Formula & System & Method & Remark & Result \\
\hline
Mo(110)-(2×1) with 0.5 ML of O in threefold hollow sites & surface Mo atom (bonded to 2 O, H and 10 Mo; 1.1 Å below the adsorbate-free surface's top heavy atom) beside the adsorbed product of the step NH3 → NH2* + H* (NH3 dissociates at a bond to H), surface concentration Γ = 0.89 nm⁻² & r2SCAN+rVV10 & the product may have lower forms & minimum Mo–O bond length 2.04 Å; longest Mo–O bond 2.06 Å; Mo–H bond length 2.06 Å; shortest Mo-Mo bond distance 2.64 Å; longest Mo–Mo bond 3.17 Å \\
NH2/H-terminated Si(100)-(2×1) (one of each per dimer, all NH2 on the same side of the dimer row) & Mo atom (bonded to 2 O and 2 Cl, and to 2 N of the surface) of intact adsorbed MoO2Cl2, surface concentration Γ = 0.85 nm⁻² & r2SCAN+rVV10 & at best metastable, as a reacted form is lower & minimum Mo–O bond length 1.68 Å; longest Mo–O bond 1.71 Å; minimum Mo–Cl bond length 2.31 Å; longest Mo–Cl bond 2.42 Å; minimum Mo–N bond distance to the substrate 2.35 Å; longest Mo–N bond length to the surface 2.59 Å \\